- amorphous SiO2 with 4.1 OH per nm², reaction (O)2Sn(NMe2)2* + H2O → (O)2Sn(NMe2)(OH)* + HNMe2 (co-reactant's ligand exchange; following O-H* + Sn(NMe2)4 → O-Sn(NMe2)3* + HNMe2 and then O-H* + O-Sn(NMe2)3* → (O)2Sn(NMe2)2* + HNMe2; the grafted Sn is bonded to two O of the surface), 1.45 nm² cell: transition-state theory on HSE06-D3(BJ)//r2SCAN+rVV10 (remark: r2SCAN+rVV10 missed its lab check on barriers; one patch of a glass that a learned potential made; the products lie above the transition state) lg(k/s⁻¹) for passage over the barrier from the adsorbed state at 300 °C 8.8, lg(k/s⁻¹) for passage over the barrier from the adsorbed state at 400 °C 9.3
- otherwise Cl-covered Ge(001) with a (2×1) reconstruction, reaction CH3* + H* → CH4(g) (recombinative desorption) at the two atoms of one dimer (Ge-CH3 and Ge-H), periodic surface cell, 2.56 nm²: transition-state theory on r2SCAN+rVV10 (remark: this method missed its lab check on barriers) log10 k (s⁻¹) for barrier crossing from the initial state of the path, 300 °C -6.3, log10 k (s⁻¹) for barrier crossing from the initial state of the path, 400 °C -3.3, log10 k (s⁻¹) for barrier crossing from the initial state of the path, 500 °C -1.1
- H/Si0.5Ge0.5(100)-(2×1) with 1 H on every dimer atom, reaction Si-H* + AlCl3 → Si-AlCl2* + HCl (ligand exchange on a hydrogen-ended surface), periodic surface cell, 1.22 nm²: transition-state theory on r2SCAN+rVV10 (remark: not checked against measurements; one random arrangement of the alloy; the products lie above the transition state) common logarithm of the rate constant in s⁻¹ for the adsorbed reactant to cross the barrier at 300 °C 0.8, common logarithm of the rate constant in s⁻¹ for the adsorbed reactant to cross the barrier at 400 °C 2.6